SrMgAg2Zn2 (P-3m1) / PBEsol / volume per atom: 21.1 Å³ per atom
SrMgCu2Ge2 (P-3m1) / PBEsol / electronic DOS in a window of about ±0.2 eV centered on the Fermi energy: 0.402 states/eV per atom / G_Hill: 45.63 GPa / E_VRH: 112.7 GPa / second-order elastic constant C11: 164.9 GPa / second-order elastic constant C12: 45.75 GPa / second-order elastic constant C13: 35.08 GPa
Pd₂AgZn₆ (P6̄2m, no. 189) / r2SCAN / electronic DOS in a window of about ±0.2 eV centered on the Fermi energy: 0.266 states/eV per atom
Pb₄Cd₂S₃Se₃ (C2/m, no. 12) / GLLB-SC / hole effective mass (harmonic mean over directions): 0.293 m₀
Cu₄Hg₂SiGeS₈ (Pm, no. 6), uniaxial [100] strain of +1%, laterally clamped / HSE06 / frequency of the lowest Γ-point optical mode (negative values denote imaginary frequencies): 36.91 cm-1
Lu₃InS (Pm3̄m, no. 221) / PET-MAD-S 1.6 (machine-learned potential) / K_0: 84 GPa
MgZn₄Se₅ (I4̄, no. 82) / PET-OMAD-S (machine-learned potential) / frequency of the lowest Γ-point optical mode (negative values denote imaginary frequencies): 71.24 cm-1
Zr₃V₃C₅N (P4/mmm, no. 123) / mTASK / electronic DOS in a window of about ±0.4 eV centered on the Fermi energy: 0.401 states/eV per atom / highest spin moment of any atom: 1.845 μ_B
LiRuGa₂ (Fm3̄m, no. 225) / WC / calculated energy gap: 0.00 eV
D022 NbAl₃ (I4/mmm, no. 139), -2.4% (110) biaxial strain, out-of-plane dimension fixed / r²SCAN+D3(BJ) / electronic DOS in a window of about ±0.2 eV centered on the Fermi energy: 0.136 states/eV per atom / energy relative to the unstrained structure: 22.51 meV atom⁻¹ / mean in-plane stress σ_∥ (positive = tensile): -10.24 GPa
Sn3C5 (P-43m) / LDA (remark: without LO-TO splitting) / highest-frequency Γ mode without LO–TO splitting: 719 cm-1
cubic SrTiO3 (Pm-3m), +3.38% shear strain between [110] and [001] / r²SCAN+D3(BJ)-ATM / energy relative to the unstrained structure: 5.221 meV atom⁻¹ / shear stress: 4.175 GPa